DFT results

transition-state theory on rev-vdW-DF2 with r²SCAN+rVV10's prefactor run on single Si adatom on a WS2 monolayer (remark: the same calculation in r2SCAN+rVV10 missed its lab check on barriers; assumes that the spin changes freely along the path) finished: rate per path of hopping in the easiest direction (25 °C) = 1.3e+07 s⁻¹, rate per path of hopping in the easiest direction (100 °C) = 1.3e+08 s⁻¹, rate per path of hopping in the easiest direction (250 °C) = 1.7e+09 s⁻¹, rate per path of hopping in the easiest direction (400 °C) = 7.4e+09 s⁻¹
transition-state theory on RPBE with PBEsol's prefactor run on a single Mn adatom on Pt(111) under 1.5% of biaxial tension (remark: not checked against measurements) finished: rate per path of hopping in the easiest direction (25 °C) = 1.3e+10 s⁻¹, rate per path of hopping in the easiest direction (100 °C) = 3.8e+10 s⁻¹, rate per path of hopping in the easiest direction (250 °C) = 1.3e+11 s⁻¹
transition-state theory on RPBE with r²SCAN+rVV10's prefactor run on single adsorbed aluminum atom on (110)-oriented copper strained 3% in biaxial tension (remark: not checked against measurements; the adatom is metastable, as it's lower once it enters or rearranges the surface) finished: rate per path of hopping in the easiest direction (25 °C) = 5.6e+09 s⁻¹, rate per path of hopping in the easiest direction (100 °C) = 2e+10 s⁻¹, rate per path of hopping in the easiest direction (250 °C) = 8.6e+10 s⁻¹
transition-state theory on HSE06//r²SCAN+rVV10 with r²SCAN+rVV10's prefactor run on a single Ag adatom on Si(111), with one F on each top Si atom (remark: the same calculation in r2SCAN+rVV10 missed its lab check on barriers; an idealized termination; only a scale, as the barrier is under 3 kT) finished: rate per path of hopping in the easiest direction (250 °C) = 1.4e+11 s⁻¹, rate per path of hopping in the easiest direction (400 °C) = 2.4e+11 s⁻¹